| Crystal | System | Theory | Remark | O 1s binding energy shift in the initial-state approximation, relative to the O mean in the pristine film [eV] | Initial-state O 1s core-level shift (CLS) from the same atom's binding energy in the pristine structure [eV] |
|---|---|---|---|---|---|
| low-density amorphous structure of InGaZnO4 at 5.24 grams per cubic centimetre | O atom (of a hydroxyl; neighbours In at 2.12 Å (which has 4 O), In at 2.41 Å (6 O), In at 2.58 Å (5 O); H at 1.006 Å; 1.01 Å from the defect) at an O vacancy holding two H (charge +2; as one H on metal and a hydroxyl; the missing O was bonded to 2 Ga and 1 Zn; nearest metals Ga at 1.9 Å, Ga at 1.9 Å, Zn at 2.6 Å, In at 3.6 Å and Ga at 3.8 Å) | r2SCAN | not checked against measurements; a learned potential made the glass; without the cell's charged background, about 0.2 eV higher per unit of positive charge; with the core hole its sign may differ | 0.64 | 0.76 |
| amorphous In-Ga-Zn oxide (In:Ga:Zn = 2:1:1) | O atom (bonded to 3 In; 3.43 Å from the defect) at an O vacancy holding two H (charge 0; as two H on metals; the missing O was bonded to 2 In and 2 Zn; nearest metals Zn at 2.0 Å, In at 2.1 Å, In at 2.2 Å, Zn at 2.5 Å and Zn at 3.4 Å) | r2SCAN | not checked against measurements; a learned potential made the glass; with the core hole its sign may differ | -0.18 | 0.26 |
| amorphous In-Ga-Zn oxide (In:Ga:Zn = 1:2:1) | O atom (bonded to 1 Ga and 2 Zn; 3.92 Å from the defect) at an O vacancy (charge +2; the missing O was bonded to 2 Ga and 1 Zn; nearest metals Zn at 2.2 Å, Ga at 2.3 Å, Ga at 2.3 Å, Ga at 3.0 Å and Ga at 3.2 Å) | r2SCAN | not checked against measurements; a learned potential made the glass; without the cell's charged background, about 0.2 eV higher per unit of positive charge; with the core hole its sign may differ | -0.23 | 0.14 |
| amorphous gallium zinc oxide with an atomic Ga:Zn ratio of 1:2 | O atom (bonded to 1 Ga and 3 Zn; 2.63 Å from the defect) at an O vacancy holding two H (charge +2; as one H on metal and a hydroxyl; the missing O was bonded to 1 Ga and 3 Zn; nearest metals Ga at 1.9 Å, Zn at 1.9 Å, Zn at 2.1 Å, Zn at 2.8 Å and Zn at 3.3 Å) | r2SCAN | not checked against measurements; a learned potential made the glass; without the cell's charged background, about 0.2 eV higher per unit of positive charge; with the core hole its sign may differ | 0.71 | 0.53 |
| amorphous 1:3:2 indium-gallium-zinc oxide | O atom (bonded to 1 In and 2 Ga; 2.96 Å from the defect) at interstitial H (charge -1; as H on metal; nearest metals In at 1.8 Å, Zn at 2.0 Å, In at 2.8 Å, Ga at 2.9 Å and Zn at 3.2 Å) | r2SCAN | not checked against measurements; a learned potential made the glass; usually not the lowest form at this charge; without the cell's charged background, about 0.2 eV higher per unit of positive charge; with the core hole its sign may differ | 0.50 | -0.11 |
| amorphous Ga-Zn oxide (Ga:Zn = 5:1) | O atom (bonded to 2 Ga and 1 Zn; 3.46 Å from the defect) at interstitial H (charge -1; as a hydroxyl; nearest metals Ga at 2.4 Å, Ga at 2.4 Å, Zn at 2.9 Å, Ga at 2.9 Å and Ga at 3.3 Å) | r2SCAN | not checked against measurements; a learned potential made the glass; metals trap two of the electrons, and in HSE06 such forms are almost never as stable as charge +1; without the cell's charged background, about 0.2 eV higher per unit of positive charge; with the core hole its sign may differ | -0.58 | -0.12 |
| amorphous indium gallium oxide with an atomic In:Ga ratio of 1:2 | O atom (neighbours Ga at 1.85 Å (which has 5 O), Ga at 1.93 Å (4 O), In at 2.09 Å (6 O); 3.81 Å from the defect) at interstitial H (charge -1; as H on metal; nearest metals In at 1.8 Å, Ga at 1.9 Å, Ga at 3.2 Å, In at 3.3 Å and Ga at 3.7 Å) | r2SCAN | not checked against measurements; a learned potential made the glass; usually not the lowest form at this charge; without the cell's charged background, about 0.2 eV higher per unit of positive charge; with the core hole its sign may differ | -0.59 | -0.42 |
| amorphous gallium zinc oxide with an atomic Ga:Zn ratio of 2:1 | O atom (bonded to 2 Ga and 1 Zn; 3.13 Å from the defect) at an O vacancy holding one H (charge +1; as H on metal; the missing O was bonded to 2 Ga and 1 Zn; nearest metals Ga at 1.8 Å, Zn at 2.2 Å, Ga at 2.8 Å, Ga at 3.1 Å and Ga at 3.3 Å) | r2SCAN | not checked against measurements; a learned potential made the glass; without the cell's charged background, about 0.2 eV higher per unit of positive charge; with the core hole its sign may differ | 0.21 | -0.03 |
| amorphous Ga2O3 | O atom (bonded to 3 Ga; 3.96 Å from the defect) (the lower in shift of 2 such) at an O vacancy (charge +2; the missing O was bonded to 3 Ga; nearest metals Ga at 1.7 Å, Ga at 2.0 Å, Ga at 2.0 Å, Ga at 3.0 Å and Ga at 3.5 Å) | r2SCAN | not checked against measurements; a learned potential made the glass; includes a lasting rearrangement of the glass; without the cell's charged background, about 0.2 eV higher per unit of positive charge; with the core hole its sign may differ | -0.27 | 0.17 |
| amorphous In-Ga-Zn oxide (In:Ga:Zn = 1:1:2) | O atom (bonded to 1 Ga and 2 Zn; 1.91 Å from the defect) at interstitial H (charge -1; as a hydroxyl; nearest metals Ga at 2.5 Å, In at 2.7 Å, Ga at 2.8 Å, In at 3.0 Å and Zn at 3.1 Å) | r2SCAN | not checked against measurements; a learned potential made the glass; the structure isn't a minimum in HSE06; metals trap two of the electrons, and in HSE06 such forms are almost never as stable as charge +1; includes a lasting rearrangement of the glass; without the cell's charged background, about 0.2 eV higher per unit of positive charge; with the core hole its sign may differ | -0.13 | 0.15 |
| amorphous indium zinc oxide with an atomic In:Zn ratio of 1:3 | O atom (bonded to 1 In and 3 Zn; 3.69 Å from the defect) at interstitial H (charge +1; as a hydroxyl; nearest metals Zn at 2.4 Å, Zn at 2.4 Å, Zn at 2.4 Å, In at 2.5 Å and In at 2.7 Å) | r2SCAN | not checked against measurements; a learned potential made the glass; without the cell's charged background, about 0.2 eV higher per unit of positive charge; with the core hole its sign may differ | -0.12 | -0.03 |
| amorphous 3:1:1 indium-gallium-zinc oxide | O atom (bonded to 2 In, 1 Ga and 1 Zn; 3.96 Å from the defect) at interstitial H (charge -1; as a hydroxyl; nearest metals In at 2.4 Å, In at 2.5 Å, In at 2.9 Å, Ga at 2.9 Å and Ga at 3.3 Å) | r2SCAN | not checked against measurements; a learned potential made the glass; metals trap two of the electrons, and in HSE06 such forms are almost never as stable as charge +1; without the cell's charged background, about 0.2 eV higher per unit of positive charge; with the core hole its sign may differ | -0.43 | -0.01 |
| amorphous 4:2:3 indium-gallium-zinc oxide | O atom (bonded to 4 Zn; 3.32 Å from the defect) at an O vacancy (charge 0; the missing O was bonded to 1 In, 1 Ga and 1 Zn; nearest metals Ga at 1.5 Å, Zn at 1.6 Å, In at 2.1 Å, In at 3.2 Å and In at 3.4 Å) | r2SCAN | not checked against measurements; a learned potential made the glass; with the core hole its sign may differ | -0.42 | -0.05 |
| amorphous 1:3:6 indium-gallium-zinc oxide | O atom (bonded to 1 In, 1 Ga and 1 Zn; 3.15 Å from the defect) at interstitial H (charge -1; as H on metal; nearest metals Zn at 1.7 Å, In at 1.8 Å, In at 2.7 Å, Zn at 3.3 Å and In at 3.4 Å) | r2SCAN | not checked against measurements; a learned potential made the glass; usually not the lowest form at this charge; without the cell's charged background, about 0.2 eV higher per unit of positive charge; with the core hole its sign may differ | -0.35 | -0.05 |
| amorphous 3:1:2 indium-gallium-zinc oxide | O atom (bonded to 2 In and 1 Ga; 3.11 Å from the defect) at interstitial H (charge -1; as a hydroxyl; nearest metals In at 2.3 Å, In at 2.4 Å, In at 2.4 Å, In at 2.8 Å and In at 2.9 Å) | r2SCAN | not checked against measurements; a learned potential made the glass; it may ionize in a larger cell; metals trap two of the electrons, and in HSE06 such forms are almost never as stable as charge +1; without the cell's charged background, about 0.2 eV higher per unit of positive charge; with the core hole its sign may differ | -0.66 | -0.05 |